First-principles data

[r²SCAN+U] triclinic RaFe2P2O8 (space group P-1): net moment = 0.0 μB/atom
[r2SCAN meta-GGA] BaCuAsF (space group P4/nmm): net moment = 0.0 μB/atom
[r²SCAN+U] monoclinic Cr2CeBa3O9 (space group C2): net moment = 0.0 μB/atom
[r²SCAN+rVV10] triclinic C10H17AuCuN6O (space group P-1): net moment = 0.0 μB/atom